Calculated properties

formula	symmetry	system	theory	remark	result	measured
CaLuCuZn3As4	P3m1	temperature: 900, bands: hse06, carriers: electrons, doping: 19	r2SCAN's bands fitted to HSE06's (with spin-orbit coupling)	-	electronic band gap used (HSE06 hybrid functional, spin-orbit effects included) 0.61 eV	-
silicon(IV) oxide (010) surface	Cc	-	DFT (PBEsol)	-	surface energy σ 1.21 J/m²	SiO2 (amorphous): mean surface energy 0.259 J/m² (296 K, surface enthalpy, dried precipitated silica gel, heat of solution calorimetry)
cesium magnesium triiodide	P63/mmc	-	r2SCAN+rVV10	-	D_calc 4.46 g/cm^3; energy relative to competing phases -17 meV/atom; cohesion energy 2.87 eV/atom	-
K4Zn7Sn6Sb10	R3m	-	HSE06 hybrid DFT	-	E_form -0.21 eV/atom	-
LiAuZn2 (311) surface	Fm-3m	-	r2SCAN meta-GGA	-	E_vac − EF 3.91 eV	-
KGeB3	R-3m	-	r2SCAN meta-GGA	-	G-modulus 78 GPa; elastic modulus (E) 183 GPa	-
Y2Bi2O7	P21	-	r2SCAN meta-GGA	-	optical dielectric constant calculated with r2SCAN 5.10	-
baria	P63/mmc	carriers: electrons	PBEsol, with HSE06's band energies	-	mobility of electrons along the most favourable axis, calculated with full matrix elements 49 cm² V⁻¹ s⁻¹; μe ⊥ c (tetragonal, trigonal or hexagonal) 49 cm² V⁻¹ s⁻¹; μe ∥ c in a uniaxial crystal 34 cm² V⁻¹ s⁻¹; n-type weighted mobility μn(md*/m0)^(3/2) 12 cm² V⁻¹ s⁻¹; electron momentum relaxation time 11 fs; n-type Seebeck coefficient magnitude predicted by that model for 10¹⁸ carriers/cm³ 340 uV/K	-
NiAs-type magnesium telluride (10-11) surface	P63/mmc	-	r2SCAN meta-GGA	-	surface energy σ 0.44 J/m²	-
Mg2TiTaO6	P1	-	r2SCAN+U	-	volume 10.8 Å³/atom	-
zinc-blende AlP	F-43m	-	a model fitted to full electron-phonon transport (PBEsol, on bands fitted to HSE06's)	not converged	maximum n-type power factor (direction-averaged, from a model fitted to full matrix elements) 38 μW/(cm K²)	-
CdAs2Cl2	R-3m	-	r2SCAN+D4	-	magnetic moment 0.00 μB/atom	-